DFT results

CdZn<sub>3</sub>S<sub>3</sub>Te in P3m1, no. 156, Va<sub>Zn</sub><sup>0</sup> center (site 4 of 6), supercell size: 48 atoms, reference: pure elements by MS1 (remark: doubtful: it includes the strain energy of another functional's geometry) -> formation energy 3.08 eV
AmCl<sub>3</sub> in P6<sub>3</sub>/m, no. 176, Va<sub>Am</sub><sup>0</sup> center, 24-atom simulation cell by PBEsol -> mean outward shift of the defect site's first shell of neighbours 0.100 Å, largest shift of a host atom 0.168 Å